| Crystal | Symmetry | Theory | Volume [Å³/atom] |
|---|---|---|---|
| PbGe3Si14C2 | Pm | DFT (PBEsol) | 19 |
| Mg2Sc2Ti | Fmmm | r2SCAN meta-GGA | 22 |
| Ag₇Cu | Cmmm | PET-OMat-S (machine-learned potential) | 17 |
| Ir₄BiAs₃S₄ | R3 | r2SCAN meta-GGA | 17 |